With r2SCAN meta-GGA, we obtain for orthorhombic Sr2Pt5Ge4 (Fmmm) a D(EF) with spin-orbit interaction of 0.45 per eV per atom.